tetragonal MgSn4Se5 (I4/m, No. 87) by LAK (remark: doubtful) => harmonic mean of the directional hole effective masses 0.340 m_e
cubic Pb4Al6O12Te (I-43m, No. 217) by mBJ (remark: doubtful) => harmonic mean of the directional hole effective masses 3.304 m_e
tetragonal scheelite BiVO4 (I41/a) by WC => harmonic mean of the directional hole effective masses 1.187 m_e
triclinic In2AlGaSe6 (P1, No. 1), +0.75% uniaxial strain along [001] by BEEF-vdW (remark: doubtful) => harmonic mean of the directional hole effective masses 0.427 m_e